We ran DD-r2SCAN on the Be_Ga-Sn_Ga associate in wurtzite GaN (charge-state-specific ground-state geometry) (remark: not checked against measurements) and found that its Ω_rel at q = 0 is -0.8 Å³, its biaxial strain coefficient of the formation energy, (001) plane, tensile strain positive, charge state q = 0 is 11 meV/%, its minimum ∂E_form/∂ε over orientations, uniaxial tension along [100] with lateral relaxation, charge state 0 is 2 meV/% and its strain sensitivity of the defect formation energy under [100] uniaxial tensile stress, signed maximum over orientations (q = 0) is 7 meV/%.
We ran RPBE ΔSCF on r2SCAN+rVV10 geometries on an S atom (bonded to H and C, and to 2 Ta of the surface) of intact adsorbed EtSH on bare Ta(110) (coverage 0.81 per nm²) (remark: its lab check passed, but had no case like this; at best metastable, as a reacted form is lower) and found that its S 2p3/2 core-level binding energy (CLBE, Fermi-level reference, aligned to one measured peak) is 163.78 eV.
We ran RPBE on rescaled rev-vdW-DF2 geometries on substitutional Zr at the Si site 2.6 Å below the Si-terminated (011) surface of MnP-type RhSi (shortest axis b, longest axis c) (remark: the same calculation in rev-vdW-DF2 missed its lab check on pure metals; reference state: a whole plane shifted sideways, so it may depend on the slab's size) and found that its impurity segregation energy, E(this site) − E(same site type 4.2 Å deep) is -0.92 eV.
We ran DFT (r2SCAN) on a Si dangling bond (backed by two Si and one O) near the interface of SiO2 on Si(001) (model 3) (0.7 Å into the Si from interface 2, total charge +1, reaction: Si-H + H in a bond of the channel → bare Si + H2) (remark: one path at one site in one model; the H2 is bound to the site; the same calculation in HSE06 missed its lab check) and found that its forward activation energy is 1.00 eV, its reverse activation energy is 0.57 eV and its ΔE = E_final − E_initial is 0.43 eV.
When the recoil ejection of O from the surface of fluorinated bixbyite Y2O3(111) (3.1 bridging F nm⁻²) (outward normal impulse on the oxygen atom, bound to the surface via 4 yttrium neighbors and recessed 1.78 Å from the highest atom, recoil energy 12.23 eV, one trajectory in a 1.94 nm² cell at 0 K) is calculated with r2SCAN molecular dynamics, the highest force resisting the escape of O from the surface is 4.51 eV/Å, the height gained by the oxygen atom at the force maximum is 1.88 angstrom, the polar emission angle as the O comes clear of the surface is 23 °, the kinetic energy of O parallel to the surface at the moment of escape is 0.29 eV, the kinetic energy E_k of the slab as the oxygen atom comes free of the surface is 0.85 eV and the maximum substrate atom displacement at the moment of O escape is 0.32 angstrom.
When interstitial H near the interfaces of the ZrO2/SiO2 stack on Si(001) (2.4 Å on the ZrO2 side of interface 2, the first interface of SiO2 with ZrO2, bonds to 1 O (q = +1), to 2 Zr (q = -1)) is calculated with hybrid DFT (HSE06) (remark: one site in one model; a metastable level; the H stays a proton, with its electrons on the stack's own atoms; this method missed its lab check; includes rebonding), the configuration-coordinate difference ΔQ between the 0 and -1 charge states is 14.8 amu^½ Å.
We ran DD-PBE0 on HSE06 geometries on the C_O-La_Al associate in α-Al2O3 (charge +1, spin 1/2, about C1 symmetry, nucleus: Al with 6 O at 1.83 to 2.03 Å, 2.53 Å from the atom with the most spin) (remark: this charge is never the stable one; the sign means little, as η is near 1) and found that its aluminum-27 nuclear quadrupole coupling eQV_zz/h is 2.15 MHz.
We ran HSE06+D3(BJ)//r2SCAN+rVV10 on a supported 2-atom Ti cluster on hydroxylated m-HfO2(-111) bearing 2.3 terminal and 2.3 bridging OH groups per square nanometre (lowest-energy structure found, surface reactions included) (remark: the same calculation in r2SCAN+rVV10 missed its lab check; may include a change of the surface itself; it reacts with the surface, and a lower structure may well be missing) and found that its average adatom–adatom binding energy per atom of the cluster, isolated-adatom reference (positive = attractive) is 0.62 eV.
When gaseous Ta(SH)4 (name: tetrakis(sulfanyl)tantalum) is calculated with G0W0@ωB97X-D3(BJ)//ωB97X-D3(BJ) (remark: not checked against measurements), the E_B of occupied level 13 (numbered from the HOMO, degenerate levels grouped) is 22.5 eV.
When a cluster of 6 Ag atoms on a MoSe2 monolayer (no reaction with the surface) is calculated with HSE06+D3(BJ)//r2SCAN+rVV10 (remark: the same calculation in r2SCAN+rVV10 missed its lab check; the flat form isn't level), the energy difference between heaped or upright and flat-lying structures (former minus latter) is -0.23 eV.
We ran DFT (r2SCAN) on the recoil ejection of F from the surface of initially bare Mo(110), then modified (added F: 3.6 per nm²) (kick along the outward normal to the F atom, which has 3 F-Mo bonds to the surface and is outermost, 0.84 nm² cell at 0 K) (remark: this method missed its lab check on differences between elements' cohesive energies) and found that its neutral F removal energy at frozen geometry is 5.41 eV.
When H elimination from adsorbed SiH2Cl2 to adsorbed SiHCl2 on Si-terminated PtSi(011) (lattice axes b < a < c) carrying 15.8 preadsorbed Si/nm² (periodic surface cell of 1.58 square nanometres) is calculated with r2SCAN+rVV10//rev-vdW-DF2 (remark: not checked against measurements; the surface itself rearranges; the layer rearranges into a higher form than its reference, and a lower one may exist; the layer rearranges into a lower form than its reference; an adsorbed state may be short-lived; the search may have missed a lower arrangement of the layer), the energy of reaction with all species adsorbed separately is -0.95 eV.